Relaxed structures from a DFT study of Zn on Ga's site at the Ga core of the perfect 60° dislocation in GaAs (F-43m)

They can include metastable forms and reference structures, such as a clean host or a free molecule. Learned potentials proposed many of the starting structures, and made any amorphous part.

The defect in the dipole's cell (As288Ga287Zn, charge -1), relaxed in r2SCAN:
576
Lattice="18.9511 -19.7375 -0.8986 22.6495 19.7375 0.508 0 0 16.0337" pbc="T T T"
As 24.818 -0.431 -0.239
As 23.016 -3.708 0.009
Ga 18.336 -2.88 -0.003
Ga 25.322 -2.866 0.011
Ga 23.181 -6.171 0.14
As 16.101 -3.754 0.086
As 20.642 -16.86 0.213
Ga 23.021 -16.026 0.208
As 23.188 -13.558 0.237
As 25.607 -10.273 0.23
Ga 20.926 -9.454 0.223
As 20.874 -6.992 0.163
As 27.96 -6.917 0.204
Ga 16.267 -6.195 0.224
As 30.341 -3.428 0.184
Ga 16.101 -16.046 0.275
As 16.271 -13.587 0.332
Ga 25.552 -12.764 0.252
Ga 18.573 -12.745 0.268
As 18.622 -10.288 0.269
Ga 27.954 -9.434 0.269
Ga 30.301 -5.977 0.269
Ga 14.066 -9.483 0.389
As 14.012 -7.059 0.392
Ga 11.645 -3.017 0.419
As 11.139 -0.642 0.387
As 11.783 -10.293 0.514
Ga 32.894 -2.706 0.484
Ga 9.475 -6.369 0.624
As 7.162 -7.049 0.728
As 9.472 -3.986 0.747
As 40.426 -0.436 0.666
Ga 35.845 0.432 0.703
As 33.432 -0.303 0.765
Ga 5.169 -2.856 0.879
As 36.441 2.859 0.855
Ga 1.194 0.441 1.05
Ga 32.134 3.947 1.041
Ga 34.437 7.035 0.969
As 5.709 -0.439 1.076
Ga 8.134 0.331 1.07
As 8.822 2.745 1.139
As 29.914 3.044 1.14
As 32.126 6.344 1.063
As 11.315 6.005 1.249
Ga 27.567 7.075 1.244
Ga 29.816 10.28 1.168
Ga 11.357 3.453 1.264
Ga 13.652 6.927 1.325
As 13.658 9.449 1.274
As 27.523 9.496 1.261
Ga 16.004 10.275 1.349
Ga 25.332 13.589 1.343
Ga 25.453 3.737 1.414
As 18.407 6.152 1.407
As 25.317 6.185 1.353
Ga 20.714 6.981 1.403
As 20.671 9.443 1.377
Ga 22.976 10.28 1.353
As 23.029 12.737 1.382
As 16.065 12.761 1.355
Ga 18.425 13.56 1.397
As 25.503 16.041 1.422
As 14.446 -0.543 1.544
As 16.253 2.836 1.461
As 23.213 2.86 1.502
Ga 18.557 3.686 1.49
As 18.622 16.022 1.459
Ga 20.995 16.864 1.468
As 21.362 -0.44 1.745
As 28.271 -0.346 1.748
Ga 16.675 0.386 1.666
Ga 23.62 0.42 1.725
As 19.52 -3.716 2.023
Ga 21.796 -2.881 1.983
As 26.604 -3.657 2.058
Ga 14.933 -2.929 2.072
Ga 28.944 -2.75 2.108
Ga 19.528 -16.026 2.225
Ga 22.036 -12.735 2.242
As 22.092 -10.269 2.229
Ga 24.422 -9.453 2.224
As 17.422 -7.012 2.229
As 24.389 -6.978 2.16
Ga 19.699 -6.17 2.159
Ga 26.715 -6.133 2.184
Ga 30.308 0.854 2.214
As 17.194 -16.885 2.263
As 19.707 -13.566 2.265
Ga 15.181 -12.726 2.35
As 29.12 -10.314 2.292
Ga 17.484 -9.458 2.278
As 31.479 -6.878 2.304
As 15.202 -10.291 2.378
Ga 12.87 -6.265 2.414
As 12.75 -3.851 2.402
Ga 10.639 -9.523 2.542
Ga 33.858 -6.108 2.454
As 34.018 -3.629 2.501
As 10.614 -7.123 2.6
Ga 36.45 -2.856 2.57
As 36.961 -0.427 2.682
Ga 39.339 0.418 2.675
Ga 6.075 -6.207 2.757
Ga 8.461 -3.094 2.793
As 6.159 -3.775 2.857
Zn 32.599 0.712 2.855
Ga 35.429 3.798 2.875
As 2.27 -0.414 3.048
As 33.17 3.06 2.997
As 35.545 6.219 2.95
As 9.049 -0.727 3.096
Ga 4.647 0.437 3.078
As 5.203 2.865 3.108
Ga 7.651 3.622 3.138
Ga 28.784 3.885 3.143
Ga 30.999 7.111 3.09
As 30.965 9.515 3.148
As 7.76 6.114 3.162
As 28.722 6.298 3.224
Ga 10.139 6.895 3.232
As 12.668 2.707 3.307
As 24.115 9.455 3.349
Ga 12.489 10.329 3.256
Ga 26.396 10.306 3.281
As 26.426 12.742 3.33
Ga 13.145 0.235 3.426
As 26.609 2.909 3.419
Ga 14.988 3.638 3.421
As 14.879 6.124 3.353
As 21.885 6.159 3.412
Ga 17.208 6.967 3.397
Ga 24.166 7.005 3.361
As 17.181 9.444 3.361
Ga 19.51 10.265 3.381
As 19.572 12.73 3.4
Ga 21.901 13.565 3.396
Ga 24.431 16.89 3.442
As 19.768 2.858 3.519
Ga 22.043 3.702 3.491
As 22.097 16.023 3.462
As 17.899 -0.445 3.718
Ga 20.16 0.411 3.71
Ga 27.042 0.483 3.697
As 24.817 -0.434 3.774
As 23.016 -3.709 4.018
Ga 18.337 -2.879 4.006
Ga 25.322 -2.868 4.016
Ga 23.181 -6.171 4.148
As 16.101 -3.753 4.095
As 20.642 -16.86 4.22
Ga 23.022 -16.025 4.216
As 23.189 -13.558 4.245
As 25.608 -10.272 4.238
Ga 20.926 -9.453 4.232
As 20.874 -6.992 4.171
As 27.963 -6.914 4.211
Ga 16.269 -6.193 4.233
As 30.352 -3.418 4.184
Ga 16.11 -16.042 4.281
As 16.275 -13.585 4.338
Ga 25.553 -12.763 4.26
Ga 18.576 -12.744 4.277
As 18.623 -10.286 4.277
Ga 27.955 -9.432 4.277
Ga 30.305 -5.97 4.275
Ga 14.07 -9.479 4.398
As 14.013 -7.056 4.401
Ga 11.645 -3.017 4.427
As 11.138 -0.642 4.396
As 11.786 -10.284 4.524
Ga 32.918 -2.709 4.514
Ga 9.475 -6.37 4.632
As 7.162 -7.05 4.736
As 40.422 -0.434 4.673
Ga 35.915 0.426 4.715
As 9.471 -3.986 4.755
As 33.547 -0.323 4.767
As 36.456 2.862 4.845
Ga 5.17 -2.856 4.887
Ga 32.156 3.979 4.998
Ga 34.443 7.047 4.972
As 5.709 -0.439 5.084
Ga 8.134 0.331 5.078
Ga 1.192 0.441 5.058
As 8.822 2.745 5.147
As 32.13 6.368 5.079
As 29.907 3.139 5.158
Ga 27.57 7.067 5.245
Ga 29.816 10.279 5.174
Ga 11.357 3.453 5.272
As 11.315 6.005 5.257
Ga 13.652 6.928 5.333
As 13.658 9.449 5.281
As 27.525 9.491 5.266
Ga 25.455 3.738 5.413
As 18.407 6.152 5.415
As 25.318 6.185 5.36
Ga 20.714 6.982 5.411
As 20.671 9.443 5.385
Ga 16.004 10.276 5.356
Ga 22.976 10.28 5.36
As 23.029 12.737 5.39
As 16.065 12.762 5.363
Ga 18.424 13.561 5.407
Ga 25.332 13.589 5.351
As 25.503 16.042 5.43
As 16.253 2.836 5.469
As 23.216 2.86 5.51
Ga 18.557 3.686 5.498
As 18.622 16.024 5.468
Ga 20.994 16.866 5.477
As 14.446 -0.543 5.552
Ga 16.675 0.387 5.674
Ga 23.622 0.42 5.736
As 21.364 -0.44 5.756
As 28.286 -0.35 5.755
As 19.521 -3.716 6.032
Ga 21.797 -2.881 5.992
Ga 30.313 0.896 5.962
As 26.609 -3.651 6.065
Ga 14.933 -2.928 6.081
Ga 28.956 -2.759 6.109
Ga 19.533 -16.024 6.234
As 22.094 -10.268 6.238
Ga 24.424 -9.45 6.232
As 17.421 -7.014 6.237
As 24.391 -6.975 6.168
Ga 19.699 -6.171 6.167
Ga 26.719 -6.13 6.19
As 17.2 -16.883 6.271
As 19.71 -13.564 6.274
Ga 22.038 -12.734 6.251
As 29.119 -10.315 6.3
Ga 17.483 -9.461 6.286
As 31.479 -6.882 6.311
Ga 15.178 -12.733 6.356
As 15.199 -10.297 6.386
Ga 12.871 -6.263 6.423
As 12.75 -3.85 6.41
Ga 33.86 -6.125 6.469
As 34.026 -3.65 6.521
Ga 10.64 -9.519 6.551
As 10.614 -7.12 6.61
Ga 36.456 -2.86 6.583
As 36.99 -0.431 6.707
Ga 39.359 0.419 6.697
Ga 6.075 -6.207 6.765
Ga 8.461 -3.094 6.802
Ga 32.591 0.708 6.768
As 6.159 -3.775 6.865
Ga 35.455 3.78 6.868
As 33.165 3.078 6.984
As 35.538 6.207 6.954
As 9.048 -0.727 7.105
As 2.27 -0.413 7.056
Ga 4.647 0.437 7.086
As 5.204 2.865 7.117
Ga 7.652 3.622 7.146
Ga 30.997 7.12 7.102
Ga 28.768 3.908 7.176
As 7.76 6.114 7.17
As 28.718 6.316 7.241
Ga 10.139 6.894 7.241
As 30.964 9.522 7.16
As 12.667 2.707 7.315
Ga 12.488 10.327 7.264
Ga 26.397 10.304 7.286
As 26.426 12.741 7.337
Ga 13.145 0.235 7.434
As 26.603 2.917 7.428
Ga 14.988 3.638 7.43
As 14.879 6.124 7.361
As 21.885 6.159 7.42
Ga 17.208 6.967 7.405
Ga 24.166 7.004 7.368
As 17.181 9.443 7.369
As 24.115 9.454 7.356
Ga 19.511 10.264 7.389
As 19.573 12.729 7.407
Ga 21.902 13.565 7.404
As 19.768 2.858 7.527
Ga 22.044 3.702 7.498
As 22.098 16.023 7.47
Ga 24.432 16.89 7.45
As 17.899 -0.445 7.726
Ga 20.16 0.41 7.718
Ga 27.063 0.5 7.711
As 24.836 -0.428 7.78
As 23.019 -3.705 8.026
Ga 18.337 -2.88 8.014
Ga 25.327 -2.865 8.025
As 16.101 -3.754 8.103
As 20.646 -16.859 8.23
Ga 23.024 -16.025 8.226
As 25.608 -10.272 8.247
Ga 20.927 -9.452 8.24
As 20.876 -6.991 8.18
As 27.961 -6.916 8.22
Ga 16.268 -6.195 8.241
Ga 23.183 -6.169 8.156
As 30.342 -3.429 8.195
Ga 16.118 -16.039 8.288
As 16.274 -13.583 8.347
As 23.19 -13.557 8.254
Ga 25.554 -12.764 8.269
Ga 18.577 -12.743 8.285
As 18.624 -10.286 8.285
Ga 27.955 -9.434 8.285
Ga 30.304 -5.983 8.284
Ga 14.069 -9.482 8.405
As 14.012 -7.058 8.409
Ga 11.645 -3.016 8.436
As 11.138 -0.641 8.404
As 11.785 -10.29 8.531
Ga 32.887 -2.732 8.509
Ga 9.475 -6.368 8.641
As 7.162 -7.047 8.746
As 40.438 -0.438 8.688
Ga 35.91 0.442 8.711
As 9.471 -3.985 8.764
As 33.494 -0.309 8.759
Ga 5.17 -2.856 8.895
As 36.457 2.868 8.857
Ga 32.144 3.965 9.021
Ga 34.444 7.04 8.979
As 5.708 -0.439 9.092
Ga 8.133 0.331 9.086
Ga 1.203 0.441 9.07
As 32.131 6.356 9.081
As 8.821 2.745 9.156
As 29.903 3.118 9.167
Ga 29.815 10.283 9.186
Ga 11.357 3.452 9.281
As 11.315 6.004 9.266
Ga 13.652 6.926 9.342
Ga 27.564 7.079 9.259
As 13.658 9.447 9.29
As 27.522 9.499 9.278
Ga 25.451 3.739 9.427
As 18.407 6.151 9.423
As 25.316 6.187 9.37
Ga 20.714 6.981 9.419
As 20.671 9.443 9.393
Ga 16.006 10.268 9.368
Ga 22.976 10.28 9.368
As 23.029 12.737 9.398
As 16.069 12.752 9.375
Ga 18.428 13.556 9.417
Ga 25.333 13.588 9.359
As 25.504 16.041 9.438
As 16.253 2.835 9.477
As 23.213 2.86 9.518
Ga 18.557 3.686 9.506
As 18.628 16.018 9.479
Ga 21 16.863 9.487
As 14.445 -0.544 9.56
Ga 16.674 0.386 9.682
Ga 23.627 0.421 9.741
As 21.368 -0.439 9.762
As 28.279 -0.355 9.779
As 19.521 -3.716 10.04
Ga 21.797 -2.88 10
As 26.609 -3.652 10.075
Ga 14.933 -2.929 10.089
Ga 28.957 -2.766 10.13
Ga 30.273 0.91 10.081
Ga 19.534 -16.024 10.242
As 22.094 -10.268 10.246
Ga 24.424 -9.451 10.241
As 17.422 -7.014 10.246
As 24.391 -6.975 10.176
Ga 19.699 -6.171 10.176
Ga 26.719 -6.132 10.2
As 17.199 -16.883 10.28
As 19.709 -13.564 10.282
Ga 22.038 -12.734 10.259
As 29.119 -10.315 10.309
Ga 17.483 -9.461 10.295
As 31.478 -6.883 10.321
Ga 15.179 -12.732 10.366
As 15.199 -10.296 10.395
Ga 12.87 -6.265 10.431
As 12.75 -3.851 10.418
Ga 33.858 -6.121 10.47
As 34.02 -3.639 10.52
Ga 10.64 -9.523 10.559
As 10.614 -7.123 10.617
Ga 36.456 -2.862 10.587
As 36.972 -0.431 10.704
Ga 39.352 0.419 10.696
Ga 6.074 -6.206 10.774
Ga 8.46 -3.094 10.811
Ga 32.574 0.73 10.807
As 6.158 -3.774 10.874
Ga 35.46 3.785 10.884
As 33.168 3.088 11.003
As 35.538 6.21 10.965
As 9.048 -0.726 11.114
As 2.273 -0.415 11.069
Ga 4.65 0.437 11.097
As 5.204 2.865 11.126
Ga 30.999 7.112 11.109
Ga 7.652 3.622 11.155
Ga 28.766 3.908 11.189
As 7.76 6.114 11.179
As 28.717 6.315 11.246
Ga 10.139 6.893 11.249
As 30.965 9.516 11.166
As 12.667 2.706 11.323
Ga 12.489 10.324 11.273
Ga 26.395 10.307 11.298
As 26.426 12.743 11.347
Ga 13.145 0.235 11.442
As 26.601 2.914 11.439
Ga 14.988 3.637 11.438
As 14.879 6.123 11.37
As 21.884 6.159 11.428
Ga 17.209 6.964 11.414
Ga 24.164 7.005 11.378
As 17.183 9.439 11.379
As 24.114 9.455 11.366
Ga 19.512 10.262 11.398
As 19.575 12.727 11.418
Ga 21.903 13.564 11.414
As 19.767 2.858 11.535
Ga 22.043 3.702 11.508
As 22.1 16.022 11.481
Ga 24.434 16.889 11.46
As 17.899 -0.445 11.733
Ga 20.16 0.41 11.724
Ga 27.051 0.496 11.736
As 24.826 -0.431 11.791
As 23.018 -3.707 12.034
Ga 18.337 -2.88 12.022
Ga 25.325 -2.867 12.036
As 16.101 -3.754 12.111
As 20.642 -16.86 12.239
Ga 23.022 -16.026 12.234
Ga 20.927 -9.453 12.248
As 20.875 -6.991 12.188
As 27.96 -6.916 12.229
Ga 16.268 -6.195 12.25
Ga 23.182 -6.17 12.165
As 30.341 -3.43 12.209
Ga 16.117 -16.04 12.298
As 23.189 -13.558 12.263
Ga 25.553 -12.764 12.277
Ga 18.576 -12.743 12.294
As 18.623 -10.286 12.294
As 25.608 -10.273 12.255
Ga 27.954 -9.435 12.294
Ga 30.304 -5.984 12.295
As 16.273 -13.584 12.356
Ga 14.068 -9.482 12.415
As 14.012 -7.059 12.418
Ga 11.645 -3.017 12.444
As 11.138 -0.642 12.412
As 11.785 -10.29 12.54
Ga 32.889 -2.736 12.519
Ga 9.475 -6.37 12.649
As 40.422 -0.435 12.696
Ga 35.915 0.44 12.722
As 7.162 -7.049 12.753
As 9.471 -3.986 12.772
As 33.508 -0.318 12.759
Ga 5.17 -2.856 12.905
As 36.457 2.867 12.87
Ga 32.138 3.966 13.046
Ga 34.443 7.039 12.993
As 5.711 -0.439 13.102
Ga 8.135 0.331 13.096
Ga 1.193 0.441 13.077
As 32.13 6.357 13.092
As 8.822 2.745 13.165
As 29.897 3.119 13.179
Ga 29.815 10.28 13.193
Ga 11.357 3.452 13.289
As 11.316 6.004 13.274
Ga 27.565 7.074 13.271
As 13.658 9.447 13.299
As 27.523 9.495 13.285
Ga 25.452 3.74 13.441
As 18.407 6.15 13.433
As 25.315 6.186 13.378
Ga 13.652 6.926 13.35
Ga 20.714 6.98 13.429
As 20.671 9.442 13.403
Ga 16.005 10.271 13.373
Ga 22.976 10.279 13.378
As 23.03 12.736 13.408
As 16.067 12.757 13.379
Ga 18.426 13.558 13.424
Ga 25.333 13.589 13.369
As 25.504 16.041 13.448
As 16.253 2.835 13.486
As 23.213 2.861 13.527
Ga 18.557 3.685 13.515
As 18.623 16.022 13.487
Ga 20.996 16.865 13.494
As 14.446 -0.543 13.569
Ga 16.675 0.386 13.69
As 21.361 -0.441 13.769
As 28.276 -0.353 13.793
Ga 23.618 0.42 13.752
As 19.52 -3.717 14.048
Ga 21.796 -2.881 14.009
As 26.607 -3.652 14.085
Ga 14.933 -2.929 14.098
Ga 28.955 -2.764 14.145
Ga 30.276 0.907 14.088
Ga 24.423 -9.451 14.249
As 24.39 -6.975 14.185
Ga 19.698 -6.172 14.184
Ga 26.718 -6.132 14.21
As 17.193 -16.885 14.292
Ga 19.528 -16.025 14.252
As 19.708 -13.566 14.291
Ga 22.037 -12.735 14.268
As 22.093 -10.268 14.255
As 29.119 -10.315 14.318
Ga 17.481 -9.462 14.304
As 17.421 -7.015 14.254
As 31.477 -6.883 14.331
Ga 15.176 -12.734 14.377
As 15.198 -10.297 14.403
Ga 12.871 -6.265 14.44
As 12.75 -3.851 14.427
Ga 33.858 -6.121 14.477
As 34.018 -3.643 14.529
Ga 10.639 -9.522 14.568
As 10.614 -7.123 14.626
Ga 36.45 -2.858 14.596
As 36.955 -0.426 14.727
Ga 39.338 0.419 14.71
Ga 6.075 -6.207 14.782
Ga 8.461 -3.094 14.819
Ga 32.576 0.717 14.81
As 6.159 -3.776 14.883
Ga 35.454 3.78 14.899
As 33.165 3.08 15.018
As 35.536 6.206 14.975
As 9.049 -0.727 15.122
As 2.27 -0.414 15.074
Ga 4.648 0.437 15.103
As 5.203 2.865 15.134
Ga 30.997 7.114 15.122
Ga 7.652 3.621 15.163
Ga 28.778 3.901 15.221
As 7.76 6.114 15.187
As 30.965 9.517 15.174
As 12.668 2.706 15.332
As 28.718 6.311 15.257
Ga 10.139 6.893 15.258
Ga 12.488 10.325 15.282
Ga 26.396 10.305 15.306
As 26.604 2.915 15.448
Ga 14.989 3.638 15.447
As 14.879 6.124 15.379
As 21.885 6.159 15.437
Ga 17.208 6.967 15.423
Ga 24.165 7.004 15.388
As 17.181 9.443 15.387
As 24.115 9.454 15.374
Ga 19.511 10.264 15.406
As 19.573 12.729 15.425
As 26.426 12.742 15.356
Ga 21.902 13.564 15.421
Ga 13.146 0.235 15.451
As 19.767 2.857 15.544
Ga 22.043 3.702 15.517
As 22.098 16.022 15.487
Ga 24.432 16.89 15.468
As 17.898 -0.446 15.742
Ga 20.159 0.41 15.734
Ga 27.043 0.494 15.748
